{"compound": "bare W(110)", "system": "reaction Hthd → C11H19O2* + H* (in which further bonds part too; Hthd = 2,2,6,6-tetramethyl-3,5-heptanedione (enol)), 1.48 nm² cell", "method": "r2SCAN+rVV10", "remark": "this method missed its lab check on barriers", "activation energy Ea referenced to the adsorbed state [eV]": 0.62, "saddle-point energy relative to the isolated reactants [eV]": -2.53}
{"compound": "gallium nitride", "system": "Fe interstitial defect, charge +1, spin 3/2, about C3v symmetry", "method": "DD-PBE0 on HSE06 geometries", "total spin-up minus spin-down population of the Fe atoms [electrons]": 2.75, "total spin-up minus spin-down population of the Ga atoms [electrons]": 0.03, "total spin-up minus spin-down population of the N atoms [electrons]": 0.23}